Computed values

Calculations on rhombohedral LaAlO$_{3}$(01$\bar{1}$2)/orthorhombic GeAsSe(001) with r2SCAN+rVV10 yield an interface dipole of -0.625 eV. With r2SCAN+rVV10, we obtain for rock-salt MgO(100)/cubic Ge(100) an interface dipole of -0.234 eV.